Simulation summary

[HSE06] triclinic In₂Au₂Te₃Se (space group P1) (remark: doubtful: it includes the strain energy of another functional's geometry): energy of mixing from AuInTe2 and AuInSe2 in the P1 structure = 12.42 meV/atom
[LDA] triclinic InAuTeSe (space group P1) (remark: doubtful: it includes the strain energy of another functional's geometry): energy of mixing from AuInTe2 and AuInSe2 in the P1 structure = 6.212 meV/atom